First-principles data

According to r2SCAN+rVV10, the etch step (*O)(*Si)(*SiH)SiF + HF(g) + H2O(g) → (*Si)(*SiH)SiF2···*OH + H2O(g) (HF adding across the Si-O back bond, with H2O as the proton's relay; O inserted in one of its back bonds) on Si(100)-(2×1), with one H on each dimer atom (1.18 nm² cell) (remark: this method missed its lab check on barriers) has an activation barrier (from the adsorbed state) of 0.66 eV, a transition-state energy (relative to the separated reactants) of -0.30 eV and a reverse barrier (from the adsorbed products) of 0.14 eV. According to rev-vdW-DF2 with HSE06 band edges, La substituting for Ge (La_Ge) in tetragonal GeSi3 (P-4m2) (ordered alloy, chemical potentials referenced to the elemental phases) (remark: not converged with the cell's size; not checked against measurements) has a formation energy with Fermi level in mid gap of 2.23 eV and a most stable charge with Fermi level in mid gap of -1 e. At the r2SCAN+rVV10 level, the reaction H2(g) + Cl* → H* + HCl(g) (exchange with a surface group; the two bonds swap partners) at a surface Ge atom next to Ge on Cl-passivated Si(001)-(2×1) (2.36 nm² surface cell) (remark: not checked against measurements) shows an adsorption energy before reaction (negative if bound) of -0.03 eV, a reaction energy (from the separated reactants to the separated products) of 0.53 eV, a reaction energy (from the separated reactants to the adsorbed products, before desorption) of 0.33 eV and a desorption energy of the gaseous product of 0.20 eV. At the r2SCAN level, the hop of a single Ga impurity into an adjacent Ru vacancy in hexagonal Ru (P63/mmc) (jump vector (1, 1, 0) in fractional coordinates, jump length 2.7 Å) (remark: not checked against measurements) shows an energy barrier of 0.71 eV. At the optB88-vdW on rev-vdW-DF2 geometries level, an ordered monolayer of the carboxylic acid C11H5F17O2 (R-COOH → RCOO* + ½ H2, R = 1H,1H,2H,2H-perfluorodecyl) on unfunctionalized TiN(100) (areal density 3.2 nm⁻², 2-molecule supercell) (remark: this kind of calculation missed its lab check; such changes were mostly too negative; noisy by about 0.05 eV) shows a change in work function on coating of 2.07 eV. According to a collision-limit estimate on ωB97M(2)//PBE0-D3(BJ), the gas-phase reaction NF2Cl → NF2 + Cl (remark: not checked against measurements) has a log10 of an upper bound on the high-pressure rate constant in s⁻¹ (200 °C) of 0.9, a log10 of an upper bound on the high-pressure rate constant in s⁻¹ (300 °C) of 3.7 and a log10 of an upper bound on the high-pressure rate constant in s⁻¹ (400 °C) of 5.6. At the r2SCAN+rVV10//rev-vdW-DF2 level, the dissociation of MoO2* into MoO* and O* on the Si-terminated (112) surface of tetragonal MoSi2 precovered with 16.9 Si/nm² (surface cell area 1.24 nm²) (remark: this method puts whole depositions too far uphill; the surface itself rearranges; the layer rearranges into a lower form than its reference; the layer has a lower arrangement that the search missed) shows a reaction energy (each species adsorbed separately) of -0.13 eV. At the HSE06 ΔSCF on r2SCAN+rVV10 geometries level, a C atom (in C9H17HfN2O3; bonded to H, O and 2 C; one of 2 alike) of the adsorbed product of the step O-Hf(C5H5)(NMe2)2* + O3 → O-Hf(NMe2)2(C5H5O3)* (earlier: HfCp(NMe2)3 binds at O-H and loses NMe2 as HNMe2) on hydroxylated monoclinic HfO2(-111), with 2.3 terminal OH and 2.3 bridging OH per nm² (coverage 0.76 per nm²) (remark: not checked against measurements; the product may have lower forms) shows a core-level C 1s binding-energy shift (relative to C bonded to H, 2 C and Hf in gaseous HfCp(NMe2)3) of 1.57 eV. At the transition-state theory on rev-vdW-DF2//r2SCAN+rVV10 level, bis(acetylacetonato)dicarbonylruthenium adsorbed on a full inhibitor layer of bis(dimethylamino)dimethylsilane (bound by SiMe2(NMe2)2 + H* → SiC4H12N* + C2H7N; 2.1 per nm²), less one molecule per cell, on amorphous SiO2 with 4.1 OH per nm² (1.45 nm² cell, gas at 10 Pa) (remark: not checked against measurements; one patch of a glass that a learned potential made; the reference layer relaxed to a lower form; the slab has a lower form; with estimated vibrations) shows a log10 of the equilibrium fractional coverage by the intact molecule, ignoring reactions (250 °C) of -6.5. At the PBE0-D3(BJ) level, the gas-phase reaction GaH2(iBu) → GaH3 + Me2C=CH2 (remark: not checked against measurements) shows a reaction enthalpy at 298 K of 102.6 kJ/mol and a reaction entropy at 298 K and 1 bar of 144 J/(mol K). At the optB88-vdW//rev-vdW-DF2 level, CH2CO(ads) on IrSi(011) (b < a < c setting) with outermost Si layer (remark: the same calculation in rev-vdW-DF2 missed its lab check on binding energies) shows a harmonic free energy of adsorption at 10 Pa (200 °C) of -0.50 eV, a harmonic free energy of adsorption at 10 Pa (300 °C) of -0.21 eV and a harmonic free energy of adsorption at 10 Pa (400 °C) of 0.07 eV. According to r2SCAN, an In atom (bonded to 6 O; 2.70 Å from the defect) at interstitial H (charge -1; as a hydroxyl; nearest metals Ga at 2.4 Å, Zn at 2.7 Å, In at 2.7 Å, Ga at 2.9 Å and Ga at 3.0 Å) in amorphous InGaZnO4 (remark: not checked against measurements; a learned potential made the glass; metals trap two of the electrons, and in HSE06 such forms are almost never as stable as charge +1; includes a lasting rearrangement of the glass; without the cell's charged background, about 0.2 eV higher per unit of positive charge; with the core hole its sign may differ) has an initial-state In 1s binding-energy shift (relative to its element's mean in the defect-free film) of -0.12 eV and an initial-state In 1s binding-energy shift (relative to the same atom without the defect) of 0.00 eV. At the r2SCAN+SOC level, rock-salt LuS (Fm-3m) (remark: not checked against measurements; the phonons aren't converged) shows an electron-phonon coupling constant λ of 0.906, a transport electron-phonon coupling constant λ_tr of 1.34 and a logarithmic average phonon energy ω_log of 9.80 meV. According to r2SCAN on r2SCAN+rVV10 geometries, the reaction Ge-O + H2O → Ge-OH + H-O of one molecule with one Ge-O bond in amorphous GeO2 (at one 1.75 Å bond picked as typical, with the attacked Ge bonded to 4 O, and the leaving O to 2 Ge at an angle of 122° to the bond) (remark: not checked against measurements; a learned potential made the glass; other bonds change too) has an energy of the molecule beside the bond before it reacts (relative to the free gas and the empty glass) of -0.38 eV. According to optB88-vdW//rev-vdW-DF2, the cyclic fragment cyclo[CH2CH2CH2CH2CH2CH2CH2CH2] adsorbed on the θ-CuAl2(001) surface with Al termination (remark: the same calculation in rev-vdW-DF2 missed its lab check) has an adsorption energy (negative if bound) of -0.66 eV and a formation energy (against CH4(g) and H2(g)) of 4.80 eV. At the LC-ωPBE-D3(BJ)/SMD//B3LYP-D4 with no outer waters level, the aqueous conversion of [In(C3H2O4)2(H2O)2]⁻ (octahedral, singlet, ligand bound by 4 carboxyl O) to [In(C3H2O4)2(H2O)3]⁻ (octahedral, singlet, ligand bound by 3 carboxyl O) (balanced by liquid water; ligand, in any protonation state: malonate) (remark: not checked against measurements; a structure keeps a stray imaginary mode) shows a standard Gibbs energy change at 25 °C of 27.5 kJ/mol.